Calculated properties

formula & space group & method & remark & formation energy [eV per atom] \\
\hline
TeGeO₄ & Cmmm, no. 65 & PBEsol & - & -1.24 \\
SnZn₄S₅ & I4̄m2, no. 119 & PBEsol & doubtful: it includes the strain energy of another functional's geometry & -0.66 \\
Sr₂LuV₂O₇ & I4mm, no. 107 & PBE+U & - & -3.08 \\
TiMoCN & P3m1, no. 156 & PET-MAD-S 1.6 (machine-learned potential) & - & -0.66 \\
ReFeB8 & C2/m & PET-OMat-S (machine-learned potential) & - & -0.09 \\
Heusler CuRh₂Sn & - & rSCAN & - & -0.37 \\
TaWSe₄ & Cmmm, no. 65 & PBEsol & - & -0.35 \\
InGaAlSb₃ & P3m1, no. 156 & PBEsol & - & -0.09 \\